Simulation summary

amorphous InGaZnO4 (cooled at 270 K/ps), Ga atom (bonded to 4 O; 2.71 Å from the defect) at interstitial H (charge +1; as a hydroxyl; nearest metals Ga at 2.5 Å, Ga at 2.6 Å, Ga at 2.7 Å, In at 2.8 Å and Zn at 2.8 Å)
functional: DFT (r2SCAN)
remark: such values missed their lab check; a learned potential made the glass
C_Q (e²qQ/h) of ⁷¹Ga: 19.6 MHz
asymmetry parameter η of the electric field gradient tensor: 0.78